Simulation summary

[HSE] rutile stannic oxide, diffusion of interstitial Fe, path: the lowest for long-range travel along one line, charge +3 (remark: the supercell may bias an open shell's anisotropy; not checked against measurements): minimum eigenvalue of ΔPij = Pij(saddle) − ⟨Pij(ground state)⟩, averaged over orientations, P being the elastic dipole tensor (positive for expansion) = 2.5 eV, middle eigenvalue of ΔP = P_saddle − ⟨P_ground state⟩, with ⟨ ⟩ the average over orientations (positive for lattice expansion) = 2.5 eV, ΔP_max, largest principal elastic dipole of the transition state after subtracting the orientation-averaged ground-state dipole (positive for dilatation of the crystal) = 2.8 eV
[r²SCAN] Sn at the Ru(0001)/O-terminated α-quartz SiO2(0001) coincidence interface, one solute atom per 0.82 nm², with SiO2 strained -0.9% and -0.9% to fit a 13:4 surface-cell match at 13.9° rotation (remark: this method missed its lab check; an idealized interface, with no sites tried inside the SiO2; the fracture surfaces are metastable; the bare oxygen-rich face may have a lower form): Rice-Wang ΔW_sep per solute, solute retained on the cleaved Ru surface (< 0 embrittling) = -1.09 eV, change in work of separation per unit area (solute on the Ru fracture surface) = -0.21 J/m²
[r²SCAN] hydrogen interstitial defect in amorphous Al-Sn-Zn oxide of metal composition Al:Sn:Zn = 1:2:4, charge +1, hydroxyl O bonded to Zn at 2.01 and 2.07 Å and Sn at 2.21 Å, next O at 1.61 Å from H (remark: a learned potential made the glass; this method's wavenumbers just missed their lab check): O-H stretching vibration wavenumber without anharmonic correction = 2892 cm^-1, O-H bond length = 1.007 Å, QB(H) = 0.61 e
[r2SCAN+rVV10] a single Hf adatom on Cu(111): nearest-neighbor Cu distance at the lowest-energy site = 2.41 Å, Δz from the clean surface's topmost atom, at the most stable binding site = 1.84 Å, q_Bader at the most stable adsorption site = 1.09 e, unsigned Hirshfeld spin moment of the adatom in its ground-state adsorption site = 0.49 Bohr magnetons
[PBEsol + Landauer transport] Σ81 (778)[1-10] symmetric tilt grain boundary in bcc Ta (remark: the same calculation in r2SCAN missed its lab check; a lower structure may exist; may depend on the cell's size): ASR (area-specific resistance) = 1.06 fΩ m², mean electron reflectance = 65.0 %, Landauer conductance per unit cross-sectional area = 0.6163 ×10¹⁵ S/m²
[r2SCAN+rVV10] SiF4 adsorbed on bare Al(111), coverage 0.91 per nm², intact: min. nonbonded d(F···Al), F in adsorbate, Al in surface = 3.45 Å, largest change in d(Si–F) from the free to the adsorbed molecule = 0.002 Å
[ωB97M-V//ωB97X-D3(BJ)] the gas-phase insertion RhH(CO)4 + SiHCl → Rh(SiH2Cl)(CO)4 (remark: this method missed its lab check on transition metals' reaction enthalpies): molar reaction enthalpy ΔrH at T = 298 K = -229.3 kJ/mol, ΔG_rxn (100 °C, 1 bar) = -164.8 kJ/mol, ΔG_rxn (200 °C, 1 bar) = -146.8 kJ/mol, ΔG_rxn (300 °C, 1 bar) = -128.7 kJ/mol, ΔG_rxn (400 °C, 1 bar) = -110.8 kJ/mol
[r²SCAN] additional He atom in a-Ru50Ta50, one supercell, lowest-energy site, Ta at 1.89 and 2.22 Å and Ru at 2.37 Å, without ZPE (remark: not checked against measurements; a learned potential made the glass): minimum solution energy per He atom, referenced to gaseous He = 2.85 eV
[r2SCAN ΔSCF on r2SCAN+rVV10 geometries] adsorbate-free Pt (111) facet, As atom (bonded to 3 H, and to Pt of the surface) of intact adsorbed AsH3, at a coverage of 0.94/nm² (remark: not checked against measurements; at best metastable, as a reacted form is lower): XPS chemical shift of As 3d5/2 vs. As bonded to 3 H in AsH3(g) (adsorbate-free surface work function added) = -0.54 eV, initial-state As 3d5/2 binding energy shift (vs. As bound to 3 H in gaseous AsH3, work function of the adsorbate-free surface added) = 2.79 eV, final-state (FS) term of the As 3d5/2 CLS (ref. As bound to 3 H in AsH3 gas, adsorbate-free surface WF added) = -3.33 eV
[r2SCAN ΔSCF] monoclinic gallium(III) oxide, K on the Ga site, charge -2, on the Ga site with 6 O at 1.94 to 2.07 Å, atom: Ga with 4 O at 1.76 to 1.87 Å, 3.4 Å from the defect (remark: such values missed their lab check, which had only other elements): Ga 2p core-level shift relative to the same site in the perfect crystal = -0.90 eV, Ga 2p core-level shift with respect to the site-averaged pristine bulk value = -0.86 eV, initial-state contribution to the Ga 2p core-level shift relative to the same site in the perfect crystal = -0.90 eV, final-state contribution to the Ga 2p core-level shift relative to the same site in the perfect crystal = 0.00 eV
[HSE06 on r2SCAN geometries] amorphous gallium zinc oxide with an atomic Ga:Zn ratio of 5:1, Ga atom (with a share of the trapped electrons; neighbours O at 1.84, 1.91 and 1.95 Å; nearest metal Ga at 2.39 Å; 2.47 Å from the defect) at interstitial H (charge -1; as a hydroxyl; nearest metals Ga at 2.3 Å, Ga at 2.5 Å, Ga at 2.6 Å, Zn at 2.7 Å and Ga at 2.9 Å) (remark: such values missed their lab check; a learned potential made the glass; metals trap two of the electrons): ⁷¹Ga quadrupole coupling C_Q (eQV_zz/h) = -32.9 MHz, η (EFG) = 0.69
[r2SCAN on HSE06 geometries] monoclinic HfO2 [P21/c], S on O's site next to Zr on Hf's site, charge -1, spin 1/2, on the O site with 3 Hf at a mean 2.08 Å, about C1 symmetry, nucleus: O with 3 Hf at 2.13 to 2.25 Å and 1 Zr at 2.18 Å, 2.18 Å from the atom with the most spin: ¹⁷O quadrupole coupling constant = -0.47 MHz, local spin population from Voronoi analysis = 0.067 electrons
[HSE] V_O with added H near the a-Al2O3/a-SiO2 interface, z = 1.2 Å into amorphous Al2O3, with z = 0 at interface 2 (remark: one site in one model; the passivant doesn't stay bonded at the defect; includes a wider rearrangement of the stack; an unsure charge correction; this method missed its lab check): +3/+1 CTL referenced to the VBM of amorphous Al2O3 = 2.36 eV
[r²SCAN] yttrium-doped tetragonal Hf0.25Zr0.75O2 (space group P42/nmc) with Y on 6.25% of its cation sites and compensating vacancies on 1.56% of its O sites, σ = 0, single SQS configuration, Zr23Hf7Y2O63 (remark: not checked against measurements): one third of the trace of the optical dielectric tensor = 4.93
[HSE06-D3(BJ)//r2SCAN+rVV10] fivefold site on the (01-12) surface of FeF3, reaction Fe(CH3)* + F* + Al(CH3)3(g) → Fe(CH3)2* + AlF(CH3)2(g) at a top Fe atom (originally bonded to 5 F), A = 1.33 nm² per surface cell (remark: not checked against measurements; a state may be metastable; its electronic state is in doubt): ligand-uptake reaction energy = 0.16 eV
[HSE06 on r2SCAN+rVV10 geometries] anatase cell of 16 TiO2 units with lead replacing 1 of the titanium atoms and 2 H in the interstices, space group C2, fully optimized lattice, most stable atomic arrangement found (remark: not checked against measurements): calculated VBM–CBM gap = 2.67 eV
[r2SCAN+rVV10] distorted form of the adsorbate-free c-TaN(100) surface, C atom (bonded to 2 H, C and Al) of intact adsorbed AlEt3, at a coverage of 0.65/nm² (remark: the thin slab distorts; the surface is metastable, as it has a lower form): length of the C–H bond = 1.10 Å, bond distance R(C–C) = 1.54 Å, length of the C–Al bond = 1.97 Å, height z (z = 0 at the top heavy atom of the adsorbate-free surface) = 3.3 Å
[r2SCAN+rVV10] vacuum-separated Hf0.5Zr0.5O2 (101) slab containing 6 cation planes and constructed from the tetragonal structure (space group P42/nmc), indexed on a 3.6 × 3.6 × 5.2 Å cell, Hf and Zr in alternate planes, with 2 H2O taken up on each face, doped with 2 N for O and 1 O vacancy per 45 Å² cell, dopants in the second cation layer at the face with the higher vacuum level before doping (remark: not checked against measurements; includes a lasting rearrangement of the host): ΔE_sol (reactant NH3, product H2O) = 2.651 eV per N
[r2SCAN on HSE06 geometries] alpha-quartz SiO2 [P3221], Ge on Si's site next to Sn on Si's site, charge -1, spin 1/2, about C1 symmetry (remark: a lower, rearranged state exists): total net spin on germanium atoms = 0.01 electrons, total net spin on oxygen atoms = 0.57 electrons, total net spin on silicon atoms = 0.01 electrons, total net spin on tin atoms = 0.40 electrons
[ωB97X-D3(BJ)] the product complex of the gas-phase ligand exchange Mo((CH3)3CN)2(N(CH3)2)2 + AlH3 → MoH((CH3)3CN)2(N(CH3)2) + AlH2(N(CH3)2), singlet: distance between the Mo and N atoms whose bond is broken in the reaction = 2.24 Å, Mayer bond order (MBO) of the Mo–N bond cleaved during the reaction = 0.50, distance between the Al and H atoms whose bond is broken in the reaction = 4.05 Å, Mayer bond order (MBO) of the Al–H bond cleaved during the reaction = 0.00, Mo–H separation for the bond created by the reaction = 1.71 Å, MBO(Mo–H) for the bond formed during the reaction = 0.84
[r2SCAN molecular dynamics] initially bare TiN(100), after adding 8.4 Cl per nm², one impact of a neutral 50 eV Ar atom, incident along the normal, aimed at a point 0.1 Å from the highest atom, which is Cl, on a line that passes 0.10 Å from Cl 2.2 Å above the top and 0.10 Å from Ti at the top, slab at 0 K, depths below the host's highest atom, negative above it (remark: one trajectory, not a mean): Ek(projectile) at t = 45.4 fs = 1.43 eV, Ek(projectile) at t = 70 fs = 1.37 eV, Ek(projectile) at t = 94.6 fs = 1.44 eV, Ek(projectile) at t = 119.5 fs = 1.52 eV, Ek(projectile) at t = 164 fs = 1.56 eV, Ek(projectile) at t = 186.5 fs = 1.56 eV
[r2SCAN+rVV10] Ru(0001) with hcp-site O at one-quarter-monolayer coverage in a (2×2) arrangement, band of the skeletal bend at N bonded to two C, Ru and Ti (the lower in wavenumber of 2 such; one mode per cell) at the reacting site after the step Ti(NMe2)4 → Ti(NMe2)3* + NMe2*, A_cell = 1.0 nm² (remark: such values missed their lab check in r2SCAN+rVV10; the product may have lower forms): harmonic vibrational frequency = 462 cm^-1
[ωB97M-V/SMD//B3LYP-D4] reaction NH2OH + Ge(OH)(SiH3)3 → Ge(OH)(ONH2)(SiH3)2 + SiH4 in aqueous solution, 1 M undissociated species in pure water, implicit solvent only (remark: checked against only a few measurements): free-energy change ΔG from reactants to products at 25 °C = -20.6 kJ/mol, change in electronic energy on reaction = -15.9 kJ/mol
[r²SCAN] LuAlSi [Cmcm, orthorhombic] (remark: not checked against measurements): (ħω_p,a)² = 29.3 eV², (ħω_p,b)² = 11.6 eV², squared Drude plasma frequency (ħω_p)² along c = 20.7 eV²